{"formula": "Co2 P2 Ti1 Zr1", "sg": "P-4m2", "xc": "PBEsol", "incompressibility [GPa]": 190}